DFT results

Task: estimate the TM result for trigonal ScAgNiGa in No. 164 (remark: doubtful: it includes the strain energy of another functional's geometry).
Answer: formation energy -0.38 eV per atom

Q: What does HSE06 hybrid DFT give for trigonal TiMo2Si2C5 in No. 156 (remark: doubtful: it includes the strain energy of another functional's geometry)?
A: The formation energy is 0.13 eV per atom.

Q: What does PET-OMat-S+D3(BJ) (machine-learned potential) give for orthorhombic In2AlP3 in No. 44?
A: The volume is 23.6 Å³ per atom.

Task: estimate the GGA-PBEsol result for cubic CoAg3 in No. 221 (remark: doubtful).
Answer: mean Fermi velocity 1.888 10⁵ m/s and spin polarisation near the Fermi level -77.51 %

Task: estimate the GAM result for tetragonal TiSiP in No. 129.
Answer: lowest optical phonon at the zone centre (negative if imaginary) 81.33 cm⁻¹

Q: What does HISS give for a sheet of NpSO5 (+1.2% biaxial strain in its plane)?
A: The calculated band gap is 4.18 eV.

Q: What does HSE06 hybrid DFT give for tetragonal Hf2MnIr2NiAl2 in No. 115?
A: The lowest optical phonon at the zone centre (negative if imaginary) is 102.0 cm⁻¹.

Task: estimate the HISS result for trigonal ordered TaSb0.5As0.25P0.25 in No. 164 (remark: doubtful: it relaxed to a cell whose proportions differ from the given one's by over 8%).
Answer: density of states within about 0.2 eV of the Fermi level 0.104 states/eV per atom